PbMg₂CdTeSSe₂ (P1)
functional: DFT-r2SCAN
mean electronic dielectric constant ε_∞: 6.085
n_∞ (orientational average): 2.467

HfTi3Si2C6 (P3m1), -1.5% biaxial strain in the (0001) plane
functional: DFT-r2SCAN
remark: doubtful
mean electronic dielectric constant ε_∞: 14.08
n_∞ (orientational average): 3.752